First-principles data

| Formula | Symmetry | Theory | Remark | GeTe–GeS mixing energy (R3m endmembers as reference) [meV atom⁻¹] |
|---|---|---|---|---|
| ordered GeTe₀.₇₅S₀.₂₅ | R3m | HSE06 | doubtful: it includes the strain energy of another functional's geometry | 11.85 |
| ordered GeTe₀.₂₅S₀.₇₅ | R3m | PBEsol | doubtful: the cell and its end members may not have kept one structure | 56.32 |